Computed values

Calculations on cubic Cs3Sb (+1.2% uniaxial strain along [110]) with DFT (PBEsol) (remark: doubtful) yield a direction-averaged optical dielectric constant of 8.142 and a n∞ (orientational average) of 2.853. As measured, unstrained Cs3Sb (phase not stated) has a refractive index of 3.81 (at 650 nm).